Calculated properties

Compound  Space group  Method  Calculated energy gap including spin-orbit interaction [eV]
Au2Ca5Pd2  No. 64  DFT (r2SCAN)  0.00
HfCu6Zn6  Immm  DFT (r2SCAN)  0.00